DFT results

Q: What does r²SCAN on HSE06 geometries give for chromium incorporated on the zirconium sublattice in monoclinic zirconia (charge 0, spin 1, about C1 symmetry, nucleus: Zr with 7 O at 2.04 to 2.28 Å, 3.1 Å from the atom with the most spin) (remark: hardly checked against measurements for such a metal; the isotropic part lacks core polarization; in a test radical the isotropic part was over 25% off the all-electron value)?
A: The b(⁹¹Zr) (axial hf coupling, A∥ = a + 2b) is -0.83 MHz.